When an O atom (bonded to 1 In and 2 Ga; 2.60 Å from the defect) at an O vacancy holding one H (charge -1; as H on metal; the missing O was bonded to 1 In, 1 Ga and 2 Zn; nearest metals Zn at 1.6 Å, In at 2.0 Å, In at 2.2 Å, Zn at 2.3 Å and Ga at 3.0 Å) in a-In–Ga–Zn–O with cation ratio In:Ga:Zn = 4:2:3 is calculated with HSE06 on r2SCAN geometries (remark: such values missed their lab check; a learned potential made the glass; it may ionize in a larger cell; metals trap two of the electrons, and in HSE06 such forms are almost never as stable as charge +1), the quadrupole coupling C_Q of ¹⁷O is 5.35 MHz.

When an O atom (bonded to 1 In, 1 Ga and 2 Zn; 3.29 Å from the defect) at an O vacancy holding one H (charge -1; as H on metal; the missing O was bonded to 1 In, 1 Ga and 2 Zn; nearest metals Ga at 1.2 Å, Ga at 1.7 Å, Ga at 2.8 Å, Zn at 3.0 Å and In at 3.3 Å) in amorphous InGaZnO4 quenched at 3 K/ps is calculated with r²SCAN (remark: such values missed their lab check; a learned potential made the glass; it may ionize in a larger cell; metals trap two of the electrons, and in HSE06 such forms are almost never as stable as charge +1; the sign means little, as η is near 1), the quadrupole coupling C_Q of ¹⁷O is 3.12 MHz and the field-gradient asymmetry η is 0.99.

We ran optB88-vdW//rev-vdW-DF2 on cleavage of hydrogen from surface-bound CH2NH2, with CH2NH and H both staying adsorbed, on θ-CuAl2(001) terminated by aluminum (remark: the same calculation in rev-vdW-DF2 missed its lab check) and found that its activation barrier from the adsorbed reactant is 0.88 eV.

We ran rev-vdW-DF2 with HSE06 band edges on an Y-for-Ga substitution in α-gallium(III) oxide (R-3c) (atoms exchanged with reservoirs of the pure elements) (remark: not checked against measurements) and found that its formation energy with Fermi level in mid gap is -2.95 eV and its most stable charge with Fermi level in mid gap is 0.00 e.

When decomposition of adsorbed CHCHO to adsorbed HCO and adsorbed CH on the Rh(211) surface is calculated with harmonic transition-state theory on optB88-vdW//rev-vdW-DF2 (remark: the same calculation in rev-vdW-DF2 missed its lab check on barriers), the log10 of the forward rate constant in s⁻¹ (200 °C) is 3.3, the log10 of the forward rate constant in s⁻¹ (300 °C) is 4.9, the log10 of the forward rate constant in s⁻¹ (400 °C) is 6.1 and the log10 of the backward rate constant in s⁻¹ (300 °C, per site at unit coverages) is 2.3.

When the surface reaction TaCl5(ads) + AlI3(ads) → AlClI3(ads) + TaCl4(ads) on Al-terminated Al3Ta(110) is calculated with harmonic transition-state theory on r2SCAN+rVV10//rev-vdW-DF2 (remark: the same calculation in rev-vdW-DF2 missed its lab check on barriers; the path may rise further; a much lower path may exist; only an estimate, as no saddle converged; further bonds break past the saddle), the log10 of the forward rate constant in s⁻¹ (200 °C, per site at unit coverages) is -6.2, the log10 of the forward rate constant in s⁻¹ (300 °C, per site at unit coverages) is -2.8 and the log10 of the forward rate constant in s⁻¹ (400 °C, per site at unit coverages) is -0.5.

When atomic F adsorbed on Al/Ni-terminated NiAl(110) is calculated with detailed balance with unit sticking on r2SCAN+rVV10//rev-vdW-DF2 (remark: the same calculation in rev-vdW-DF2 missed its lab check on binding energies), the log10 of the desorption rate constant in s⁻¹ (200 °C) is -35.2, the log10 of the desorption rate constant in s⁻¹ (300 °C) is -26.6 and the log10 of the desorption rate constant in s⁻¹ (400 °C) is -20.6.

We ran HSE06 on a Cr-for-Sc substitution in C-type scandia (lattice site of multiplicity 8 and Wyckoff letter a, bonded to 6 O, bond lengths averaging 2.12 Å) (remark: less sure for a partly filled d or f shell; the host's gap may be too narrow; this method missed its lab check) and found that its transition level above valence band (+2/+1) is 0.41 eV, its transition level below conduction band (+2/+1) is 5.31 eV, its transition level above valence band (+1/0) is 1.39 eV, its transition level below conduction band (+1/0) is 4.32 eV, its transition level above valence band (0/-1) is 4.73 eV and its transition level below conduction band (0/-1) is 0.99 eV.

When dichlorobis(cyclopentadienyl)hafnium adsorbed on TiN(111) terminated by a full O overlayer where the next N plane would sit, with one H per three O (0.93 nm² supercell) is calculated with transition-state theory on rev-vdW-DF2//r2SCAN+rVV10 (remark: not checked against measurements), the Arrhenius activation energy of molecular desorption (250 °C) is 0.83 eV, the log10 of the rate constant of molecular desorption in s⁻¹ (150 °C) is 8.0, the log10 of the rate constant of molecular desorption in s⁻¹ (250 °C) is 9.9, the log10 of the rate constant of molecular desorption in s⁻¹ (350 °C) is 11.2 and the log10 of the rate constant of molecular desorption in s⁻¹ (450 °C) is 12.1.

When a Ta cluster of 3 atoms on θ-TaN(0001) with the next N layer fully replaced by NH (most stable isomer identified, with any surface reaction) is calculated with RPBE (remark: the same calculation in r2SCAN+rVV10 missed its lab check; it reacts with the surface, and a lower structure may well be missing; an idealized termination), the binding energy per atom against isolated adatoms (positive if bound) is -0.34 eV, the energy per atom relative to the bulk metal is 0.07 eV and the binding energy per atom against free atoms (positive if bound) is 7.41 eV.

When gaseous SiBr4⁺ (doublet, cation of: silicon tetrabromide) is calculated with ωB97X-D3(BJ), the shortest Si-Br distance (center to ligand) is 2.125 Å, the longest Si-Br distance (center to ligand) is 2.245 Å, the smallest Br-Si-Br angle is 80 degrees and the largest Br-Si-Br angle is 118 degrees.

When OsY3 (Pnma) (after r2SCAN structural relaxation, unit cell with c < a < b) is calculated with r²SCAN, the product ρλ of resistivity and mean free path (constant mean free path, along a) is 35.0 ×10⁻¹⁶ Ω m², the product ρλ of resistivity and mean free path (constant mean free path, along b) is 32.5 ×10⁻¹⁶ Ω m², the product ρλ of resistivity and mean free path (constant mean free path, along c) is 30.1 ×10⁻¹⁶ Ω m² and the product ρλ of resistivity and mean free path (constant mean free path, from the conductivity's mean over directions) is 32.4 ×10⁻¹⁶ Ω m².

We ran LDA on polar orthorhombic (Pca21) ZrO2 with Ca on 3.12% of the cation sites and Ta on 6.25% of the cation sites (stress-free, one quasi-random Zr29Ta2CaO64 cell) (remark: not checked against measurements) and found that its Hill bulk modulus is 220 GPa and its Hill shear modulus is 108 GPa.

When the reaction SiH4(g) → SiH3* + H* (dissociative adsorption) at the two atoms of one dimer (bare Ge and bare Ge) on clean Si0.5Ge0.5(001)-(2×1), coherently strained to the Si lattice constant (−2.0%) (2.36 nm² surface cell) is calculated with RPBE//r2SCAN+rVV10 (remark: r2SCAN+rVV10 missed its lab check on barriers; one random arrangement of the alloy), the activation barrier (from the adsorbed state) is 0.75 eV, the transition-state energy (relative to the separated reactants) is 0.83 eV, the reverse barrier is 1.64 eV and the overall barrier (largest rise from any state to a later one) is 0.83 eV.

When H3PO4-assisted hydrolysis of the Si–N bond in the silicon nitride cluster model Si(NH2)2F-NH2 in aqueous solution (plus 3 explicit H2O, etchant conc. 1 M, proceeding associatively) is calculated with LC-ωPBE-D3(BJ)/SMD//B3LYP-D4 (remark: this method missed its lab check), the Gibbs energy of the third transition state relative to the separated reactants (2 H transfers, 25 °C) is -42.9 kJ/mol, the Gibbs energy of the fourth intermediate relative to the separated reactants (adduct, 25 °C) is -51.1 kJ/mol, the Gibbs energy of the fourth transition state relative to the separated reactants (Si-O forms and H transfer, 25 °C) is -25.9 kJ/mol, the Gibbs energy of the fifth intermediate relative to the separated reactants (adduct, 25 °C) is -112.1 kJ/mol, the Gibbs energy of the fifth transition state relative to the separated reactants (Si-N breaks, 25 °C) is -64.7 kJ/mol and the Gibbs energy of the product complex relative to the separated reactants (25 °C) is -113.6 kJ/mol.

We ran transition-state theory on rev-vdW-DF2//r2SCAN+rVV10 on (cyclopentadienyl)tris(dimethylamido)hafnium adsorbed on a full inhibitor layer of pyrrole (bound by pyrrole → C4H4N* + ½ H2; 4.7 per nm²) on W (110), bare (1.48 nm² supercell) (remark: not checked against measurements; with estimated vibrations) and found that its Arrhenius activation energy of molecular desorption (250 °C) is 0.82 eV, its log10 of the rate constant of molecular desorption in s⁻¹ (150 °C) is 9.4, its log10 of the rate constant of molecular desorption in s⁻¹ (250 °C) is 11.2 and its log10 of the rate constant of molecular desorption in s⁻¹ (350 °C) is 12.5.

We ran rev-vdW-DF2 with spin-orbit coupling on a 4-layer stack of WSi2N4 in AbBcBbA BcCaCcB AbBcBbA BcCaCcB stacking (stacking notation starts at the bottom, capitals mark anions) (remark: not checked against measurements) and found that its mean electrostatic potential at layer 2's atoms minus layer 1's (from the bottom) is 137.3 mV, its mean electrostatic potential at layer 3's atoms minus layer 2's (from the bottom) is -133.0 mV and its mean electrostatic potential at layer 4's atoms minus layer 3's (from the bottom) is 132.3 mV.

We ran scalar-relativistic MP2 on the N + Lu system (two neutral atoms in free space) (lowest electronic state found, head-on collision, vs. center-of-mass energy) (remark: not checked against measurements) and found that its distance of closest approach (at 100 eV) is 0.841 Å, its distance of closest approach (at 300 eV) is 0.652 Å, its distance of closest approach (at 1000 eV) is 0.453 Å and its distance of closest approach (at 3000 eV) is 0.3047 Å.

When pseudomorphic W on Al(110) (2 monolayers) is calculated with r2SCAN+rVV10, the work function is 4.37 eV, the shortest distance from the first layer to substrate Al is 2.78 Å, the magnitude of the top layer's Hirshfeld spin moment per atom is 0.64 μB and the top layer's d-band centre relative to the Fermi level is 0.07 eV.

We ran B3LYP-D4/C-PCM with 12 explicit outer waters on [MoOF(OH)3]⁻ in aqueous solution (square pyramidal, doublet) and found that its mean bond length from Mo to F is 1.987 Å, its mean bond length from Mo to oxo is 1.691 Å, its mean bond length from Mo to hydroxide is 1.968 Å, its number of hydrogen bonds donated to the outer waters is 3 and its number of hydrogen bonds accepted from the outer waters is 6.

When a Pt atom (in C8H13Pt; bonded to 7 C, and to 2 Ru of the surface) of the adsorbed product of the step Pt(MeCp)Me3 → Pt(MeCp)Me2* + Me* on Ru(0001) with a quarter monolayer of atomic oxygen adsorbed at hcp hollows in a (2×2) arrangement (surface concentration Γ = 0.99 nm⁻²) is calculated with PBEsol ΔSCF on r2SCAN+rVV10 geometries (remark: not checked against measurements; the product may have lower forms; less sure for a transition metal in a compound), the core-level Pt 4f7/2 binding-energy shift (relative to Pt bonded to 8 C in gaseous Pt(MeCp)Me3, after adding the adsorbate-free surface's work function) is -0.91 eV.

We ran r2SCAN + T-matrix and Boltzmann transport on a Mn-for-Al substitution in alpha-aluminum oxide (isotropic average, defect density 1e20 cm-3, +1 charge state, 3 unpaired spins, electron-phonon scattering not included) (remark: this method missed its lab check on dopants that give free carriers; the defect's scattering is probably a little low; leaves out scattering by the defect's spin or reorientation) and found that its reduction of the lattice thermal conductivity at 300 K is 8.2 % and its added thermal resistivity at 300 K is 2.3 m K/kW.

When SiH4 adsorbed on the Ir(111) surface with 1.9 preadsorbed acetylacetonate ligands per nm² (1.61 nm² cell, acac: acetylacetonate) is calculated with rev-vdW-DF2 (remark: an adsorbed state may be short-lived; it may split as it lands), the net Bader charge on the adsorbate is 0.00 e, the work function change on adsorption is 0.08 eV and the highest harmonic wavenumber of the adsorbate is 2197 cm-1.

We ran ωB97M-V//ωB97X-D3(BJ) on gaseous SnMe3Br (name: bromotrimethyltin) and found that its Sn 5p share of the extra electron's orbital in the relaxed anion is 37 %, its Sn 5s share of the extra electron's orbital in the relaxed anion is 20 %, its Br 4p share of the extra electron's orbital in the relaxed anion is 18 %, its C 2p share of the extra electron's orbital in the relaxed anion is 12 %, its H 1s share of the extra electron's orbital in the relaxed anion is 4 % and its root-mean-square radius of the extra electron's orbital in the relaxed anion is 2.3 Å.